N on O's site next to Na on Mg's site in MgO (Fm-3m) (charge +1, spin 1/2, about Cs symmetry, nucleus: O with 6 Mg at 2.09 to 2.15 Å, 2.71 Å from the atom with the most spin, mean of 2 alike) was studied in DFT-HSE06 (remark: this charge is never the stable one; the sign means little, as η is near 1), where its ¹⁷O quadrupole coupling constant equals -0.79 MHz and its EFG asymmetry parameter η equals 0.98.
The point defect Rh_Al in alpha-aluminum(III) oxide (R3̄c) (charge -2, spin 1, about C3 symmetry, nucleus: O with 4 Al at 1.80 to 2.08 Å, 4.25 Å from the atom with the most spin, mean of 3 alike) was studied in r2SCAN on HSE06 geometries (remark: the sign means little, as η is near 1), where its ¹⁷O quadrupole coupling constant equals -2.15 MHz.
S on O's site next to a vacancy of Hf in monoclinic HfO2 (P21/c) (charge -1, spin 1/2, on the O site with 3 Hf at a mean 2.08 Å, about C1 symmetry, nucleus: O with 3 Hf at 2.03 to 2.18 Å, 5.01 Å from the atom with the most spin) was studied in r2SCAN on HSE06 geometries (remark: this charge is never the stable one; the sign means little, as η is near 1), where its ¹⁷O quadrupole coupling constant equals 0.61 MHz.
Within r2SCAN on HSE06 geometries, the point defect Pd_Zr in baddeleyite (zirconium(IV) oxide) (charge +1, spin 1/2, about C1 symmetry, nucleus: O with 3 Zr at 2.05 to 2.21 Å, 2.76 Å from the atom with the most spin) (remark: a lower, rearranged state exists; the sign means little, as η is near 1) is found to have a ¹⁷O quadrupole coupling constant of 1.15 MHz.
Within r2SCAN on HSE06 geometries, Ca_Ga–Hᵢ in β-gallium sesquioxide (charge +1, spin 1/2, on the Ga site with 6 O at a mean 2.00 Å, about C1 symmetry, nucleus: O with 3 Ga at 1.86 to 1.95 Å, 2.77 Å from the atom with the most spin) is found to have a ¹⁷O quadrupole coupling constant of 6.16 MHz and a spin density integrated over the atom's Voronoi cell of 0.056 electrons.
The point defect Pt_Ti in rutile titanium(IV) oxide (charge +2, spin 1, about C1 symmetry, nucleus: O with 3 Ti at 1.92 to 1.99 Å, 2.77 Å from the atom with the most spin, mean of 2 alike) was studied in r2SCAN on HSE06 geometries (remark: the sign means little, as η is near 1), where its ¹⁷O quadrupole coupling constant equals 1.11 MHz.
A vanadium dopant on a hafnium site in hafnon (hafnium(IV) silicate) (charge -1, spin 1, about Cs symmetry, nucleus: O with 1 Si at 1.62 Å, 1 Hf at 2.10 Å and 1 V at 2.28 Å, 2.28 Å from the atom with the most spin) was studied in r2SCAN on HSE06 geometries (remark: the sign means little, as η is near 1), where its ¹⁷O quadrupole coupling constant equals 2.83 MHz.
The point defect Ni_Y in cubic yttrium sesquioxide (charge -2, spin 1/2, on the Y site with 6 O at a mean 2.28 Å, about C1 symmetry, nucleus: O with 1 Ni at 2.06 Å and 3 Y at 2.22 to 2.29 Å, 2.06 Å from the atom with the most spin) was studied in r2SCAN on HSE06 geometries, where its ¹⁷O quadrupole coupling constant equals -2.65 MHz and its spin density integrated over the atom's Voronoi cell equals 0.028 electrons.
The point defect Mo_In in bixbyite diindium trioxide (Ia3̄) (charge +1, spin 1, on the In site with 6 O at a mean 2.19 Å, about C2 symmetry, nucleus: O with 1 Mo at 2.01 Å and 3 In at 2.24 to 2.30 Å, 2.01 Å from the atom with the most spin, mean of 2 alike) was studied in r2SCAN on HSE06 geometries (remark: the sign means little, as η is near 1), where its ¹⁷O quadrupole coupling constant equals 2.72 MHz.
In_Sn–In_Sn in rutile tin(IV) oxide (P4₂/mnm) (charge 0, spin 1, about Cs symmetry, nucleus: O with 1 Sn at 2.13 Å and 2 In at 2.23 to 2.25 Å, with the most spin) was studied in r2SCAN on HSE06 geometries, where its ¹⁷O quadrupole coupling constant equals -11.8 MHz and its spin density integrated over the atom's Voronoi cell equals 0.804 electrons.
Within r2SCAN on HSE06 geometries, O_N–Si_B in cubic boron nitride (charge +1, spin 1/2, about Cs symmetry, nucleus: O with 2 B at 1.51 Å and 1 Si at 1.66 Å, part of the defect, 2.09 Å from the atom with the most spin) (remark: this charge is never the stable one) is found to have a ¹⁷O quadrupole coupling constant of 5.96 MHz and a spin density integrated over the atom's Voronoi cell of 0.120 electrons.
Within r2SCAN on HSE06 geometries, a vacancy of O next to a vacancy of O in ZrSiO4 (I41/amd) (charge -1, spin 1/2, about C2 symmetry, nucleus: O with 1 Si at 1.62 Å and 2 Zr at 2.13 to 2.26 Å, 3.96 Å from the atom with the most spin, mean of 2 alike) (remark: this charge is never the stable one; the sign means little, as η is near 1) is found to have a ¹⁷O quadrupole coupling constant of -2.56 MHz.
Within DD-PBE0 on HSE06 geometries, Ag on Zn's site next to a vacancy of Zn in wurtzite ZnO (P63mc) (charge 0, spin 1/2, about Cs symmetry, nucleus: O with 4 Zn at 1.98 Å, 2.98 Å from the atom with the most spin) (remark: the sign means little, as η is near 1) is found to have a ¹⁷O quadrupole coupling constant of -0.47 MHz.
Within r2SCAN on HSE06 geometries, F_O–Ti_Hf in HfZrO₄ (hafnium zirconate) (Pc) (polar orthorhombic phase, Hf and Zr in alternate (001) planes, charge 0, spin 1/2, on the O site with 2 Hf and 1 Zr at a mean 2.11 Å, about C1 symmetry, nucleus: O with 1 Ti at 2.08 Å, 2 Zr at 2.12 to 2.24 Å and 1 Hf at 2.22 Å, 2.08 Å from the atom with the most spin) is found to have a ¹⁷O quadrupole coupling constant of -1.25 MHz and a spin density integrated over the atom's Voronoi cell of 0.002 electrons.
Within r2SCAN on HSE06 geometries, Mg_Si–Naᵢ in quartz (silicon(IV) oxide) (P3₂21) (charge 0, spin 1/2, about C1 symmetry, nucleus: O with 1 Si at 1.61 Å, 1 Mg at 1.92 Å and 1 Na at 2.43 Å, 2.34 Å from the atom with the most spin) is found to have a ¹⁷O quadrupole coupling constant of -6.12 MHz and a spin density integrated over the atom's Voronoi cell of 0.423 electrons.